| formula | symmetry | case | functional | remark | result |
|---|---|---|---|---|---|
| Ti-V-Sn compound TiVSn | I4/mmm | (0 0 1) slab, slab thickness = 14.3 Å | DFT-r2SCAN | - | surface energy 0.93 J/m^2 |
| SrPt3P | C2/m | Pd substituting for Pt (12-fold site), 1 in 18 | BEEF-vdW | doubtful: it includes the strain energy of another functional's geometry | ΔE_sub -0.02 eV |
| Hg2SeTe (0 1 0) | Pmn21 | slab thickness = 9.0 Å | HSE12s | - | IP 5.55 eV |
| GaAlSb2 | I-42d | (110) surface, 17.4 Å film | HISS+SOC | - | calculated band gap Eg 1.19 eV |
| Ge2N8Si3Sn | Imm2 | neutral N monovacancy (next to 2 Ge and 2 Si), 28-atom host supercell, chemical potentials taken from the elemental phases | DFT (LDA) | doubtful: it includes the strain energy of another functional's geometry | E_f 4.51 eV |
| Zr2Ti3Ge4 (zirconium titanium germanide) | P21/c | (0 1 0) slab, slab thickness = 10.3 Å | DFT-r2SCAN | - | near-Fermi-level density of states (DOS, window half-width ≈ 0.2 eV) 0.709 states/eV per atom |
| TaMoN (tantalum molybdenum nitride) | P4/nmm | Lu-on-Ta substitution, 1-in-8 replacement | r2SCAN+SOC | - | ΔE_sub -1.17 eV |
| InAl4As2Sb3 | Cm | (010) surface, 4.3 Å film | SevenNet-0+D3(BJ) (machine-learned potential) | - | surface energy 0.55 J/m^2 |
| Cd5S3Te2 | Cm | Br-on-Te substitution, 1-in-6 replacement | DFT (LDA) | - | calculated HOMO-LUMO energy gap ΔEHL 0.000 eV |
| Rh2AgSi | P4/mmm | (110) surface, 4.0 Å film | DFT-HSE06 | - | work function 4.77 eV |
| Hf-Ti-Mo-Ni compound HfTiMoNi | - | (110)-cut slab, thickness ~9 Å, Pt replacing the outermost Ni atoms | HISS | - | calculated band gap Eg 0.00 eV |
| C16N8H48BrCl3 | P1 | - | DFT (LDA) | - | electron effective mass 1.26 m₀ |
| α-iron disilicide | - | Na-on-Fe substitution, with 5.56% sodium | MS-B86bl | - | near-Fermi-level density of states (DOS, window half-width ≈ 0.4 eV) 0.380 states/eV per atom |
| K4AgCl5 | I4 | (100) surface, 14.3 Å film | DFT-HSE06 | - | IP 6.18 eV |
| Bi3Ge4InTe10 | Pm | neutral Bi monovacancy (site 3 of 3), 36-atom host supercell, chemical potentials taken from the elemental phases | MACE-MPA-0 (machine-learned potential) | doubtful: it includes the strain energy of another functional's geometry | E_f 0.61 eV |
| Au-Ag-In compound AuAg4In | P3m1 | - | DFT-PBEsol | - | atomic volume 17.7 Å³/atom |
| Pb8S5Se5Sn2 | P-1 | In-on-Sn substitution, 1-in-4 replacement | DFT (LDA) | doubtful | net spin magnetic moment per cell 0.000 μ_B; max. atomic spin moment ms 0.000 μ_B |
| Nb-Co-Ga-Bi compound Nb2Co2GaBi | I-42d | neutral Nb monovacancy, cell size N_atoms = 24 | optB88-vdW | doubtful | net spin magnetic moment per cell 0.923 μ_B |
| Ti-Mn-Ir compound Ti5MnIr6 | P2/m | (0 0 1) slab, slab thickness = 19.8 Å | DFT-HSE06 | not the ground state | net magnetic moment μ 0.34 Bohr magnetons per atom |
| MgZnSSe | P63mc | (10-10) surface, 3.5 Å film | N12-SX | - | IP 6.39 eV |
| S3Se3TaW2 | Cm | isolated sheet, 3L | DFT (LDA) | - | calculated band gap Eg 0.00 eV |
| STa3Te7W | Cm | - | r2SCAN+rVV10 | - | c 27.73 angstrom; crystallographic density Dx 8.828 g cm⁻³; ⟨dNN⟩ 2.731 angstrom; average distance from S to its 3 nearest neighbors 2.500 angstrom |
| Ga2InPSb2 (0 1 0) | Cm | slab thickness = 6.4 Å | DFT-HSE06 | - | ⟨dNN⟩ 2.491 angstrom; z_max − z_min of the slab's atomic positions 5.032 angstrom; shortest nearest-neighbor distance 2.323 angstrom |
| CdHg4SeTe4 (1 0 0) | Imm2 | slab thickness = 9.1 Å | DFT (LDA) | - | IP 5.20 eV |